Calculated properties

transition state of the gas-phase abstraction Co(Me-amd)2 + H → Co(CH3NC(CH3)NCH2)(Me-amd) + H2, triplet path; Me-amd: N,N'-dimethylacetamidinate by ωB97X-D3(BJ) (remark: spin-contaminated) → length of the breaking C–H bond 1.39 Å, MBO(C–H) for the breaking bond 0.41, d(H–H) of the forming bond 1.10 Å, H-H Mayer bond order (forming bond) 0.34
transition state of the gas-phase abstraction Cu(dmap)2 + OH → Cu(CH3N(CH2)CH2CH(CH3)O)(dmap) + H2O, singlet path; dmap: 1-dimethylamino-2-propoxide by ωB97X-D3(BJ) (remark: spin-contaminated) → length of the breaking C–H bond 1.23 Å, MBO(C–H) for the breaking bond 0.66, O···H separation in the nascent bond 1.31 Å, Mayer bond order of the forming O-H bond 0.38